Computed values

TASK gives interstitial H near the interface of nitrided SiO2 on the polar faces of 4H-SiC (4.9 Å into the 4H-SiC from interface 1, the Si face, (0001), of 4H-SiC against nitrided SiO2, bonded to 1 C + 1 Si at charge +1, bonded to 4 Si at charge -1) (remark: one site in one model; a metastable level in HSE06; the same calculation in HSE06 missed its lab check) a +1/0 trap level above the valence band edge of 4H-SiC of 2.19 eV.
DFT-r2SCAN predicts that an O vacancy near the Al₂O₃/4H-SiC(0001) interface (4H-SiC(0001̄)/a-Al₂O₃, C face, interface 2, 5.3 Å into a-Al₂O₃, site coordinated by 3 Al) (remark: one site in one model; a metastable level in HSE06; a lower structure may be missing; the same calculation in HSE06 missed its lab check) has a +2/+1 trap level above the valence band edge of 4H-SiC of 2.17 eV.